Computed values

According to rev-vdW-DF2//r²SCAN+rVV10, (1-ethyl-1,4-cyclohexadiene)(ethylbenzene)ruthenium adsorbed on a full inhibitor layer of butanethiol (bound by BuSH → C4H9S* + ½ H2; 6.1 per nm²) on bare Cu(111) (1.48 nm² cell) (remark: not checked against measurements) has a molecular adsorption energy (negative if bound) of -0.56 eV. At the transition-state theory on rev-vdW-DF2//r²SCAN+rVV10 level, the reaction [C2H2N3]* + HfCp(NMe2)3 → NMe2* + [C2H2N3]Hf(C5H5)(NMe2)2* (HfCp(NMe2)3 = (cyclopentadienyl)tris(dimethylamido)hafnium) at a full inhibitor layer of 1,2,4-triazole (bound by triazole + OH* → C2H2N3* + H2O; 4.2 per nm²), less one molecule per cell, on amorphous HfO2 with 6.7 OH/nm² (1.19 nm² surface unit cell, gas-phase pressure of 10 Pa) (remark: not checked against measurements; an unconfirmed saddle; one patch of a glass that a learned potential made; the product can fall back, so it assumes a further step that takes 1 s; with estimated vibrations) shows a log10 of the net rate per site in s⁻¹, ignoring competing reactions (150 °C) of -15.7, a log10 of the net rate per site in s⁻¹, ignoring competing reactions (250 °C) of -15.0 and a log10 of the net rate per site in s⁻¹, ignoring competing reactions (350 °C) of -15.7. According to transition-state theory on rev-vdW-DF2//r²SCAN+rVV10, HfCl4 adsorbed on a full inhibitor layer of p-toluidine (bound by toluidine → C7H8N* + ½ H2; 1.9 per nm²) on bare Ru(0001) surface (1.57 nm² surface unit cell, gas-phase pressure of 10 Pa) (remark: not checked against measurements; with estimated vibrations) has a log10 of the equilibrium fractional coverage by the intact molecule, ignoring reactions (250 °C) of -5.7. At the transition-state theory on r²SCAN+rVV10 level, the reaction Ru(tmm)(CO)3 → Ru(tmm)(CO)2* + CO (Ru(tmm)(CO)3 = tricarbonyl(trimethylenemethane)ruthenium) on α-cristobalite SiO2(101) with 4.9 OCH3 per nm² (1.63 nm² cell, gas at 10 Pa) (remark: this method missed its lab check on sticking probabilities) shows a log10 of the net rate per site in s⁻¹, ignoring competing reactions (150 °C) of -16.1, a log10 of the net rate per site in s⁻¹, ignoring competing reactions (250 °C) of -13.0, a log10 of the net rate per site in s⁻¹, ignoring competing reactions (350 °C) of -10.9 and a log10 of the net rate per site in s⁻¹, ignoring competing reactions (450 °C) of -9.4. At the optB88-vdW//r²SCAN+rVV10 level, the reaction [C4H9S]* + SiH2I2 → I* + [C4H9S]SiH2I* at a full inhibitor layer of butanethiol (bound by BuSH → C4H9S* + ½ H2; 6.1 per nm²), less one molecule per cell, on bare W(110) surface (cell footprint 1.48 nm²) (remark: not checked against measurements; a product has no bond to the surface, and might desorb; other bonds change too; the reference layer relaxed to a lower form) shows a reaction energy (from the separated reactants to the adsorbed products) of -2.37 eV and a reaction energy (from the separated reactants to the separated products) of 0.66 eV. According to optB88-vdW//r²SCAN+rVV10, dicarbonyl(methylcyclopentadienyl)(nitrosyl)molybdenum adsorbed on a full inhibitor layer of aniline (bound by aniline → C6H6N* + ½ H2; 4.5 per nm²) on bare TiN(100) surface (cell footprint 1.78 nm²) (remark: not checked against measurements; its electronic state is in doubt) has a molecular adsorption energy (negative if bound) of -0.62 eV.